Calculated properties

According to r2SCAN+rVV10, a single Cu adatom on Cu(100) with 25% of the surface-layer atoms replaced by Ni (remark: the added element's arrangement is assumed) has a closest Cu separation at the diffusion saddle point (lowest-barrier hop) of 2.27 Å, a Δz from the clean surface's topmost atom, at the saddle point of the hop with the lowest activation energy of 1.80 Å, a Bader charge at the transition state for the most favourable hop of 0.03 e and an unsigned Hirshfeld spin moment of the adatom in the transition state for the easiest hop of 0.00 Bohr magnetons.